DFT results

(110) surface of molybdenum, initially bare, with 7.2 bromine atoms added per square nanometer, recoil ejection of MoBr2 from the surface, kick along the outward normal to the group MoBr2 as a whole with ligands that it shared with its neighbours, which has 10 Mo-Mo and 4 Br-Mo bonds to the surface and whose Mo lies 2.08 Å below the highest atom, 0.84 nm² cell at 0 K; RPBE on r2SCAN geometries (remark: the same calculation in r2SCAN missed its lab check on differences between elements' cohesive energies); unrelaxed binding energy of MoBr2 (cost of removal as a neutral unit, all atoms fixed): 8.02 eV